DFT results

r2SCAN predicts that Sc4In2O9 [P-3c1] has a formation energy from the elements of -3.14 eV/atom.

r2SCAN gives TiTc [Pm-3m] a formation energy from the elements of -0.53 eV/atom.

r2SCAN predicts that Zn2SnSiN4 [Pmn21] has a formation energy from the elements of -0.51 eV/atom.

r2SCAN gives Ba2CuO2Se [No. 123] a formation energy from the elements of -2.03 eV/atom.

r²SCAN+rVV10 predicts that BaCaI4 [No. 13] has a formation energy from the elements of -1.93 eV/atom.

r2SCAN gives ZrTi2O [No. 65] a formation energy from the elements of -1.56 eV/atom.

Experimentally, SrAl2O4 (P21) has a formation enthalpy of -554.98 kcal/mol, or -3.438 eV/atom (298 K). r²SCAN+rVV10 predicts that alpha-SrAl2O4 has a formation energy from the elements of -3.36 eV/atom.

r2SCAN predicts that LuBi3O6 [R-3] has a formation energy from the elements of -1.86 eV/atom.

r2SCAN gives Li4TaNb3O12 [No. 146] a formation energy from the elements of -2.83 eV/atom.

r2SCAN gives TaON [C2/m] a formation energy from the elements of -2.14 eV/atom.

r2SCAN predicts that NdScSb [No. 139] has a formation energy from the elements of -1.02 eV/atom.

r2SCAN gives SrYF5 [No. 15] a formation energy from the elements of -4.39 eV/atom.

r²SCAN+rVV10 predicts that 1T-NbTe2 [P-3m1] (no spin) has a formation energy from the elements of -0.51 eV/atom.

r2SCAN gives Co4GeB [No. 62] a formation energy from the elements of -0.05 eV/atom.

PBEsol predicts that HfZrN2 [No. 123] has a formation energy from the elements of -1.90 eV/atom.

r2SCAN gives orthorhombic perovskite GdGaO3 a formation energy from the elements of -2.94 eV/atom.

r2SCAN predicts that CoGaGe2 [Cmcm] has a formation energy from the elements of 0.07 eV/atom.

r2SCAN gives LuFe4Ge2 [Pnnm] a formation energy from the elements of -0.28 eV/atom.

Measurements on CuInTe2 (I-42d) find a formation enthalpy of -107.1 kJ/mol, or -0.2775 eV/atom. r2SCAN gives CuInTe2 [No. 122] a formation energy from the elements of -0.37 eV/atom.

r2SCAN gives Y3Zr2N4 [No. 12] a formation energy from the elements of -1.73 eV/atom.

r2SCAN gives SbSiTe3 [No. 148] a formation energy from the elements of -0.15 eV/atom.

r2SCAN gives Hf5Ga2C3 [No. 166] a formation energy from the elements of -0.91 eV/atom.

r2SCAN gives Y2N [R-3m] a formation energy from the elements of -1.23 eV/atom.

r2SCAN predicts that Mg2ZnSe2S [No. 36] has a formation energy from the elements of -1.30 eV/atom.